* SiO₂ (amorphous, dried, strained and exposed Si, free OH: 1.4/nm²), F atom (in FN; bonded to N; accepting an H bond from O) of reacted NF3 (split into FNO (with O from the slab, with no bond to the surface) and 2 × F (on Si)), at a coverage of 0.69/nm²: r2SCAN ΔSCF on r2SCAN+rVV10 geometries (remark: not checked against measurements; one small patch, and a learned potential made the glass; the surface is metastable, as it has a lower form; other products may be lower; less sure, as electrons probably drifted into a level that the hole pulls down) core-level F 1s binding-energy shift (relative to F bonded to N in gaseous NF3) -4.51 eV, final-state (screening) part of the F 1s shift (relative to F bonded to N in gaseous NF3) -2.24 eV
* amorphous oxide with a metal composition of In:Ga:Zn = 5:1:6, In atom (neighbours O at 2.09, 2.10, 2.12, 2.15 and 2.28 Å; nearest metal Zn at 3.01 Å; 4.16 Å from the defect) at interstitial H (charge 0; as H on metal; nearest metals Zn at 1.8 Å, Zn at 1.9 Å, In at 2.1 Å, Zn at 2.1 Å and In at 3.2 Å): r2SCAN meta-GGA (remark: a learned potential made the glass; the structure isn't a minimum in HSE06; this method's Ga and In couplings were 30 to 70% too small in two measured radicals; the isotropic part lacks core polarization; this form is never the stable one in HSE06) isotropic ¹¹⁵In hyperfine coupling -50.6 MHz, principal ¹¹⁵In hyperfine value (smallest in size) -43.0 MHz, principal ¹¹⁵In hyperfine value (middle in size) -53.3 MHz, principal ¹¹⁵In hyperfine value (largest in size) -55.4 MHz
* otherwise clean Si(001)-2×1 under +1.5% in-plane strain, reaction SiH2* → SiH* + H* (decomposition of an adsorbed fragment; the group's H moves to a surface Si atom that is bonded to its site) bridging neighbouring atoms of two dimers in one row (Si and Si), in-plane supercell area 2.44 nm²: r2SCAN+rVV10 (remark: this method missed its lab check on barriers; a bare dimer is flat rather than buckled in some state; a state with two lone dangling bonds may have a lower, spin-polarized form; on this stretched face a flat dimer may be lower) activation barrier 0.95 eV, reverse barrier 0.84 eV
* Ge(110) with a monolayer of H (one on each outermost Ge atom), etch step (*Ge)(*GeH)2GeH + HBr(g) → (*Ge)(*GeH)GeHBr + *GeH2 (HBr breaking the Ge-Ge chain bond), A_cell = 1.36 nm²: transition-state theory on HSE06-D3(BJ)//r2SCAN+rVV10 with a ωB97M-V cluster correction (remark: r2SCAN+rVV10 missed its lab check on barriers) log10 of the rate of crossing the barrier in s⁻¹ (from the gas at 1 Torr, per free site, 25 °C) -26.4, log10 of the rate of crossing the barrier in s⁻¹ (from the gas at 1 Torr, per free site, 250 °C) -13.6, log10 of the rate of crossing the barrier in s⁻¹ (from the gas at 1 Torr, per free site, 600 °C) -6.7, log10 of the rate constant of crossing the barrier in s⁻¹ (from the adsorbed state, 25 °C) -19.4, log10 of the rate constant of crossing the barrier in s⁻¹ (from the adsorbed state, 250 °C) -5.7
* amorphous oxide with a metal composition of In:Ga:Zn = 5:1:3, O atom (bonded to 2 In and 1 Zn; 3.17 Å from the defect) at interstitial H (charge -1; as a hydroxyl; nearest metals Zn at 2.7 Å, In at 2.8 Å, In at 2.8 Å, In at 2.8 Å and Zn at 2.9 Å): r2SCAN meta-GGA (remark: not checked against measurements; a learned potential made the glass; it may ionize in a larger cell; metals trap two of the electrons, and in HSE06 such forms are almost never as stable as charge +1; includes a lasting rearrangement of the glass; without the cell's charged background, about 0.2 eV higher per unit of positive charge; with the core hole its sign may differ) initial-state O 1s binding-energy shift (relative to its element's mean in the defect-free film) -0.37 eV, initial-state O 1s binding-energy shift (relative to the same atom without the defect) 0.01 eV
* Y adatom on a free-standing 1T-SnS₂ monolayer with a nearest-neighbour S divacancy across the layer, one vacancy in the top and one in the bottom face: r2SCAN+rVV10 (remark: not checked against measurements; a trap on the path costs more to leave) barrier to pass through the sheet from where it lands 1.34 eV
* gaseous GeH2F2⁺, doublet, cation of: difluorogermane: ωB97X-D3(BJ) Hirshfeld charge on the Ge atom 0.87 e, least positive Hirshfeld charge on one H atom 0.10 e, most positive Hirshfeld charge on one H atom 0.25 e, Hirshfeld charge on each F atom -0.11 e, Hirshfeld spin population on the Ge atom 0.21, lowest Hirshfeld spin population on one H atom 0.05
* polar orthorhombic Hf₀.₅Zr₀.₅O₂ whose cation sites are 3.12% La and 3.12% Ga, with 1.56% of the O sites vacant to compensate, no applied stress, one SQS realization with cell contents Hf₁₅Zr₁₅LaGaO₆₃: DFT (PBEsol) (remark: not checked against measurements) Hill bulk modulus 192 GPa, Hill shear modulus 99 GPa